Crystal & Symmetry & Case & Method & Remark & Result \\
\hline
La2Fe2O3S2 & I4/mmm & without spin polarization & r2SCAN & - & average DOS within approximately ±0.2 eV of the Fermi level 0.941 states/eV per atom \\
Cd2PtO4 & Cmmm & - & r2SCAN & without LO-TO splitting & highest optical phonon frequency at Γ 554 cm-1 \\
LaYTa2O8 & C2 & +2% biaxial strain in the (001) plane & r2SCAN & doubtful & average electron effective mass 1.55 m0 \\
Ni12InSi3 & P4/mmm & - & r2SCAN & - & average DOS within approximately ±0.4 eV of the Fermi level 0.760 states/eV per atom \\